First-principles data

Within GGA-PBEsol, Cu2SeSO8 (Amm2) (-2% biaxial strain in the (001) plane) is found to have a maximum first-shell bond length around selenium of 1.694 Å and a relative change in the (001) interplanar spacing of 1.766 %.